Simulation summary

formula & case & method & remark & result \\
\hline
bare TiN(100) & reaction [C4H9S]* + Si2Cl6 → Cl* + [C4H9S]Si(SiCl3)Cl2 at a full inhibitor layer of butanethiol (bound by BuSH → C4H9S* + ½ H2; 5.6 per nm²), less one molecule per cell,, 1.78 nm² cell & optB88-vdW//r2SCAN+rVV10 & not checked against measurements; other bonds change too; the reference layer relaxed to a lower form & final-state energy with products adsorbed, relative to reactants at infinite separation -0.10 eV; reaction energy from the separated reactants to the separated products 0.87 eV \\
amorphous HfO2 with 6.7 OH per nm² & reaction O-H* + Y(MeCp)3 → O-Y(MeCp)2* + MeCpH (Y(MeCp)3 = tris(methylcyclopentadienyl)yttrium), 1.19 nm² cell & HSE06-D3(BJ)//r2SCAN+rVV10 & not checked against measurements; one patch of a glass that a learned potential made & reaction energy from the separated reactants to the separated products -1.97 eV \\
methylated amorphous SiO2 (a model of SiOCH), with 2.8 Si-CH3 and 1.4 OH per nm², carrying the product of O-H* + CoCp2 → O-Co(C5H5)* + CpH & reaction Co(C5H5)* + H2 → CoH* + CpH, 1.45 nm² cell & optB88-vdW//r2SCAN+rVV10 & not checked against measurements; one patch of a glass that a learned potential made; the precursor's own reaction is doubtful; the slab may have a lower form & final-state energy with products adsorbed, relative to reactants at infinite separation -0.06 eV; reaction energy from the separated reactants to the separated products 2.08 eV; desorption energy of the gaseous by-product 2.14 eV \\